First-principles data

## (1 1 0) tetragonal Fe4VTi3 surface (P4/mmm), 8.2-Å-thick slab
r²SCAN results
remark: doubtful
calculated band gap: 0.00 eV

## triclinic Si2Te3S (P1)
B3PW91 results
calculated band gap: 1.94 eV

## monoclinic Al2GaInP2Sb2 (Cm)
HSE06@PBE results
calculated band gap: 0.62 eV

## (1 0 0) tetragonal Ni2FeNb surface (I4/mmm), 9.0-Å-thick slab
HSEsol results
calculated band gap: 0.00 eV

## (10-10) hexagonal Al6ZrSc2 surface (P6/mmm), 6.6-Å-thick slab
SG4 results
calculated band gap: 0.00 eV

## Ti2Ni2Al (P4/mbm), (100) surface, 10.1 Å film
HSE12s results
calculated band gap: 0.00 eV

## (0001) rhombohedral W4Ti3 surface (R-3m), 12.7-Å-thick slab
LDA results
calculated band gap: 0.00 eV

## monoclinic GeC (germanium carbide) (P2/m)
r²SCAN results
calculated band gap: 0.44 eV

## trigonal Zn2Ni3Zr (P-3m1)
r2SCAN+rVV10 results
calculated band gap: 0.00 eV

## (11-20) rhombohedral Sr2P surface (R-3m), 8.9-Å-thick slab
HISS results
remark: doubtful: the gap is so narrow that the bands may be crossed or inverted
calculated band gap: 0.09 eV

## AcZnAsO (P4/nmm)
HSE06 results
calculated band gap: 1.20 eV

## orthorhombic ZnSn3O4 (Amm2), isolated sheet, thickness 1 layer
rVV10 results
calculated band gap: 2.43 eV

## RuTa, (010)-oriented film, about 10 Å thick, with cobalt in place of the outermost ruthenium
r²SCAN results
calculated band gap: 0.00 eV

## tetragonal AlAsS4 (I-4)
evGW0@r2SCAN results
calculated band gap: 3.60 eV

## cubic IrBaCsH6 (F-43m)
HSE06 results
calculated band gap: 4.13 eV

## monoclinic Zn2Be2Te3S (Cm)
DSH results
calculated band gap: 2.19 eV

## (1 1 0) tetragonal AlInTi2 surface (P4/mmm), 8.1-Å-thick slab
r²SCAN results
calculated band gap: 0.00 eV

## Ca2NF (Fd-3m), (001) surface, 4.9 Å film
r2SCAN+D3(BJ) results
calculated band gap: 1.37 eV

## (1 1 0) tetragonal In4Rh5Nb surface (P4/mmm), 8.6-Å-thick slab
HSE06 results
calculated band gap: 0.00 eV

## cubic LuRbFr2F6 (Fm-3m)
HISS results
calculated band gap: 8.62 eV

## (11-20) trigonal MoV2CrN4 surface (P3m1), 4.1-Å-thick slab
r²SCAN results
calculated band gap: 0.00 eV

## orthorhombic Y2Te3 (yttrium(III) telluride) (Fddd)
HSE06 results
calculated band gap: 1.26 eV

## orthorhombic MoHfGe (Pnma)
LDA results
calculated band gap: 0.00 eV

## (1 0 0) tetragonal NbHf3CN2 surface (I4mm), 4.5-Å-thick slab
HSE06 results
calculated band gap: 0.00 eV